{"compound": "Zr2AlC MAX phase", "space_group": "P6_3/mmc", "system": "S_i", "method": "r2SCAN", "change in total magnetic moment of the cell on adding one S atom [Bohr magnetons]": 0.00}
{"compound": "Pb3TiO5 (lead titanium oxide)", "space_group": "P2_1/m", "method": "r2SCAN", "V/N [Å³/atom]": 17}
{"compound": "calcite-type GaBO3(10-14)", "method": "r2SCAN", "valence band maximum below the vacuum level [eV]": 7.8}
{"compound": "KYGeS4", "space_group": "P21", "method": "r2SCAN", "enthalpy of formation [eV/atom]": -1.5}